Q: What does MACE-MPA-0 (machine-learned potential) give for CuLa4O7 in C2/m, #12?
A: The enthalpy of formation is -3.1 eV atom⁻¹.

Task: estimate the PBEsol result for PPdPt2Te in P21/m, #11.
Answer: enthalpy of formation -0.3 eV atom⁻¹

Task: estimate the LDA result for LiPt in Pmmn, #59 (remark: doubtful: it includes the strain energy of another functional's geometry).
Answer: enthalpy of formation -0.4 eV atom⁻¹

Q: What does rVV10 give for C10H24As2O4 in C2/m, #12?
A: The enthalpy of formation is -0.3 eV atom⁻¹.

Task: estimate the r²SCAN result for Ge2HfNiPd2 in P-4m2, #115.
Answer: enthalpy of formation -0.3 eV atom⁻¹

Task: estimate the TM result for dimanganese phosphide in P63/mmc, #194.
Answer: enthalpy of formation -0.2 eV atom⁻¹

Q: What does N12 give for MoPd2 in Cmcm, #63?
A: The enthalpy of formation is -0.1 eV atom⁻¹.

Task: estimate the HSE06 result for Ru5Al6 in Immm.
Answer: enthalpy of formation -0.7 eV atom⁻¹